## Tl3GaAlSb5 [Imm2, #44], +0.8% biaxial strain in the (010) plane
PET-OMat-S (machine-learned potential) results
strain-induced change in total energy: 0.907 meV atom⁻¹
mean in-plane normal stress in the tension-positive convention: 0.524 GPa

## Ru3Ge [Pm-3m, #221]
DFT-r2SCAN results
V/N: 14.2 A^3/atom